At the GFN1-xTB (tight binding) level, cubic indium phosphide [F-43m, cubic] shows a polycrystalline longitudinal sound velocity of 4.734 km/s, a transverse sound velocity v$_{t}$ of the polycrystalline aggregate of 2.359 km/s and an elastic Debye temperature θ$_{D}$ of 263.8 K. In experiments on it, the longitudinal speed of sound is 5.16 km/s, the transverse speed of sound is 3.08 km/s and the Debye temperature is 420 K. At the PET-OMAD-S (machine-learned potential) level, GaAl$_{4}$AsSb$_{4}$ [Cm, monoclinic] shows a polycrystalline longitudinal sound velocity of 4.572 km/s, a transverse sound velocity v$_{t}$ of the polycrystalline aggregate of 2.587 km/s and an elastic Debye temperature θ$_{D}$ of 283.1 K.